According to HSE06 hybrid DFT, Hf7O10F8 [P2/m] has an ε_inf of 3.16, a lowest optical phonon frequency at Γ of 27 cm-1 and a highest zone-centre phonon wavenumber with the longitudinal-optical (LO) correction of 898 cm-1.
According to r2SCAN meta-GGA, orthorhombic NaCaBi [Pnma, no. 62] has a volume per atom of 30.6 Å^3/atom.